DFT results

the reaction CH3OH* + F* → CH3O* + HF* on Mo(110) precovered with 7.1 F per nm², 1.12 nm² cell by harmonic transition-state theory on rev-vdW-DF2 (remark: this method missed its lab check on clean surfaces' barriers; the layer rearranges into a higher form than its reference, and a lower one may exist; an adsorbed state may be short-lived) => log10 of the reverse rate coefficient in s⁻¹ per surface site at 300 °C, for unit coverages of the reacting species 10.7
the reaction SiClCH2CHCH2* → CH2CHCH2* + SiCl* on Ni/Si-terminated NiSi(111) by harmonic transition-state theory on rev-vdW-DF2 (remark: this method missed its lab check on barriers) => log10 of the reverse rate coefficient in s⁻¹ per surface site at 300 °C, for unit coverages of the reacting species -1.0
the reaction MoI4* + SiI3* → MoI3* + SiI4* on Si-terminated tetragonal MoSi2(112) by harmonic transition-state theory on rev-vdW-DF2 (remark: this method missed its lab check on barriers; an adsorbate has partly split; close to its periodic image, so may depend on the cell's size; only an estimate, as no saddle converged) => log10 of the reverse rate coefficient in s⁻¹ per surface site at 300 °C, for unit coverages of the reacting species -5.2
reaction Ir(MeCp)(cod)* → Ir(cyclo[CCH2CH2CHCHCH2CH2CH])(MeCp)* + H* on Ir(111), cod: 1,5-cyclooctadiene by harmonic transition-state theory on RPBE//rev-vdW-DF2 (remark: no saddle was found on the path) => log10 of the reverse rate coefficient in s⁻¹ per surface site at 300 °C, for unit coverages of the reacting species -9.9, log10 of the reaction probability per gas-surface collision at 300 °C -22.4
reaction Ru(cyclo[CH2CHCHCHCHCH])* → Ru* + cyclo[CH2CHCHCHCHCH]* on Ru(0001) precovered with 9.8 O per nm², slab area 1.02 × 10⁻¹⁴ cm² per cell by harmonic transition-state theory on r²SCAN+rVV10//rev-vdW-DF2 (remark: the same calculation in rev-vdW-DF2 missed its lab check on clean surfaces' barriers; the layer rearranges into a higher form than its reference, and a lower one may exist; an adsorbed state may be short-lived; the barrier may be too high, as the path starts above the reactants' lowest state; DFT didn't follow the whole path) => log10 of the reverse rate coefficient in s⁻¹ per surface site at 300 °C, for unit coverages of the reacting species -5.0
the reaction cyclo[CH2CH2CH2CH2CH2CH2]* → cyclo[CH2CH2CH2CH2CH2CH]* + H* on Al-terminated γ-TiAl(110) by harmonic transition-state theory on optB88-vdW//rev-vdW-DF2 (remark: the same calculation in rev-vdW-DF2 missed its lab check on barriers; a lower minimum than the products' lies just after the saddle) => log10 of the reverse rate coefficient in s⁻¹ per surface site at 300 °C, for unit coverages of the reacting species 1.9
the reaction NH2* + O* → NH* + OH* on Si-terminated CoSi2(111) by harmonic transition-state theory on r²SCAN+rVV10//rev-vdW-DF2 (remark: the same calculation in rev-vdW-DF2 missed its lab check on barriers) => log10 of the reverse rate coefficient in s⁻¹ per surface site at 300 °C, for unit coverages of the reacting species 13.1
the reaction CH3OH* → CH2OH* + H* on Al-terminated Al3Ti(110) by harmonic transition-state theory on RPBE//rev-vdW-DF2 (remark: a lower minimum than the products' lies just after the saddle) => log10 of the reverse rate coefficient in s⁻¹ per surface site at 300 °C, for unit coverages of the reacting species 2.2
the reaction CH3CHCH2* → CH2CHCH2* + H* on Co/Si-terminated CoSi(100) precovered with 15.4 Si per nm², 1.17 nm² cell by harmonic transition-state theory on r²SCAN+rVV10//rev-vdW-DF2 (remark: the same calculation in rev-vdW-DF2 missed its lab check on clean surfaces' barriers; the surface itself rearranges; the layer rearranges into a higher form than its reference, and a lower one may exist; the barrier may be too high, as the path starts above the reactants' lowest state; the slab's lower magnetic state isn't used) => log10 of the reverse rate coefficient in s⁻¹ per surface site at 300 °C, for unit coverages of the reacting species -2.5
the reaction Ti(NH3)Br4* → TiBr4* + NH3* on N/Ti-terminated TiN(100) by harmonic transition-state theory on optB88-vdW//rev-vdW-DF2 (remark: the same calculation in rev-vdW-DF2 missed its lab check on barriers; a lower minimum than the products' lies just after the saddle; only an estimate, as no saddle converged) => log10 of the reverse rate coefficient in s⁻¹ per surface site at 300 °C, for unit coverages of the reacting species 8.1
SiH3I(ads) → SiH2I(ads) + H(ads) on Si-terminated IrSi(011) (axes b < a < c) by harmonic transition-state theory on RPBE//rev-vdW-DF2 (remark: the saddle has no imaginary mode on a rigid slab; it probably has a faster way to split; the saddle is mainly another motion than the bond's breaking) => log10 of the reverse rate coefficient in s⁻¹ per surface site at 300 °C, for unit coverages of the reacting species -0.4, log10 of the reaction probability per gas-surface collision at 300 °C -5.4
decomposition of adsorbed W(C2H5)F5 to adsorbed WF5 and adsorbed C2H5 on the W(110) surface by harmonic transition-state theory on rev-vdW-DF2 (remark: this method missed its lab check on barriers; only an estimate, as no saddle converged; a reactant or product has no intact minimum) => log10 of the reverse rate coefficient in s⁻¹ per surface site at 300 °C, for unit coverages of the reacting species -0.8
H-loss step CNH* → CN* + H* on the ScSi(010) slab (Sc/Si-terminated, bulk cell edges c < a < b) by harmonic transition-state theory on r²SCAN+rVV10//rev-vdW-DF2 (remark: the same calculation in rev-vdW-DF2 missed its lab check on barriers; the program warned about an electronic state) => log10 of the reverse rate coefficient in s⁻¹ per surface site at 300 °C, for unit coverages of the reacting species -3.0
elementary step AlH(N(CH3)2)* → AlH* + N(CH3)2* over the Al/Ir-terminated IrAl(110) slab by harmonic transition-state theory on rev-vdW-DF2 (remark: this method missed its lab check on barriers; the barrier may be far too high, as the path may not begin at the reactant's lowest pose) => log10 of the reverse rate coefficient in s⁻¹ per surface site at 300 °C, for unit coverages of the reacting species 10.0
the reaction Al(CH3)2* + TaCl5* → Al(CH3)2Cl* + TaCl4* on Al-terminated Al3Ta(110) by harmonic transition-state theory on r²SCAN+rVV10//rev-vdW-DF2 (remark: the same calculation in rev-vdW-DF2 missed its lab check on barriers; the program warned about an electronic state) => log10 of the reverse rate coefficient in s⁻¹ per surface site at 300 °C, for unit coverages of the reacting species -1.3
CH* → C* + H* on Al/Co-terminated CoAl(110) by harmonic transition-state theory on r²SCAN+rVV10//rev-vdW-DF2 (remark: the same calculation in rev-vdW-DF2 missed its lab check on barriers; a lower minimum than the products' lies just after the saddle; the slab's lower magnetic state isn't used) => log10 of the reverse rate coefficient in s⁻¹ per surface site at 300 °C, for unit coverages of the reacting species 5.2